Calculated properties

crystal  symmetry  system  method  magnetization M [μB/atom]  expt.
manganese diboride (MnB₂)  P6/mmm, hexagonal  [0001] axis strained uniaxially by +1.2%  rVV10+SOC  0.00  unstrained MnB2 (P6/mmm): saturation moment per atom = 0.19 μB (per Mn atom, corrected for Mn3B4 impurity)
VMo₂TaS₈  P3m1, trigonal  -  rev-vdW-DF2  0.07  -
Al₄MnCu  P4/mmm, tetragonal  with the lattice vectors of Ti₄MnCu  PBEsol  0.28  -
VSeTe  P3m1, trigonal  -  LDA  0.06  -